amorphous InGaZnO4, reaction Zn-O + H2S → Zn-SH + H-O of one molecule with one Zn-O bond, at one 1.97 Å bond picked for a low transition state and for a low product, with the attacked Zn bonded to 4 O, and the leaving O to 2 Zn and 2 In at angles of 84°, 113° and 166° to the bond, in the product by r2SCAN+rVV10 (remark: a learned potential made the glass; other bonds change too; the attacked bond doesn't fully break) => partial charge of the attacked zinc from Bader analysis 1.29 e, Bader charge on the leaving O atom -1.32 e, Bader effective charge of the S atom originating from the molecule -0.49 e, Bader charge q(H) of the transferred atom 0.63 e
ZnSnO3 in the amorphous state, reaction Zn-O + H2O → Zn-OH + H-O of one molecule with one Zn-O bond, at one 2.01 Å bond picked for a low transition state, with the attacked Zn bonded to 4 O, and the leaving O to 2 Sn and 1 Zn at angles of 98° and 132° to the bond, at the transition state by r2SCAN+rVV10 (remark: a learned potential made the glass; other bonds change too) => partial charge of the attacked zinc from Bader analysis 1.35 e, Bader charge on the leaving O atom -1.27 e, Bader effective charge of the O atom originating from the molecule -1.31 e, Bader charge q(H) of the transferred atom 0.60 e
amorphous Zn2SiO4, reaction Zn-O + H2 → Zn-H + H-O of one molecule with one Zn-O bond, at one 3.36 Å bond picked for a low transition state, with the attacked Zn bonded to 3 O, and the leaving O to 1 Si and 2 Zn at angles of 65°, 113° and 139° to the bond, with the molecule beside it, before it reacts by r2SCAN+rVV10 (remark: a learned potential made the glass; other bonds change too) => partial charge of the attacked zinc from Bader analysis 1.32 e, Bader charge on the leaving O atom -1.47 e, Bader charge on the attacking H atom of the molecule -0.06 e, Bader charge q(H) of the transferred atom 0.08 e